DFT results

compound  case  theory  minimum O-Y distance between adsorbate O and surface Y [angstrom]  largest O-H bond length change, adsorbed minus free molecule [angstrom]
OH on the unpassivated (111) face of bixbyite-phase Y2O3  coverage 0.52 per nm², intact  r²SCAN+rVV10  2.42  -0.012